{"formula": "Ta on Hf's site near the interface of monoclinic HfO2(001) on amorphous SiO2", "case": "1.0 Å into the monoclinic HfO2 from interface 2, at a site bonded to 7 O", "xc": "HSE06", "remark": "one site in one model; this method missed its lab check", "isotropic HFCC (181Ta) of the atom with the largest spin population, charge state 0 [MHz]": -360.5}